Co6Cu5Ru3 in P3m1, -0.5% uniaxial strain along [0001]
functional: DFT-PBEsol
unit cell dimension a: 2.558 Å
c-axis lattice parameter: 28.34 Å
density: 10.07 g cm⁻³
average nearest-neighbor distance ⟨dNN⟩: 2.472 Å
distance from cobalt to the closest atom in its first coordination shell: 2.398 Å
longest Co bond length in the first coordination shell: 2.558 Å

O4SnTi in Pnc2
functional: PET-OMAD-S (machine-learned potential)
volume: 11.1 Å^3/atom